Calculations on cubic SrCaMnWO6 (F-43m, no. 216) with r²SCAN+U yield a Mn 3d electron count per atom (filled states) of 5.2, a barycentre of the filled part of the Mn 3d band referenced to the valence band edge Ev of -2.29 eV, a W 5d electron count per atom (filled states) of 3.0, a barycentre of the filled part of the W 5d band referenced to the valence band edge Ev of -6.25 eV, an O 2p electron count per atom (filled states) of 5.1 and a barycentre of the filled part of the O 2p band referenced to the valence band edge Ev of -4.18 eV.

With r2SCAN, we obtain for monoclinic Na3Cd2SbO6 (C2/m, no. 12) a volume per atom of 12.6 Å^3/atom.